First-principles data

Mg2CdO3 (space group Immm) by MACE-MPA-0 (machine-learned potential) → E_f -2.20 eV atom⁻¹
ordered Ta0.5Nb0.5Al3 (space group C2/m) by DFT-PBEsol → E_f -0.38 eV atom⁻¹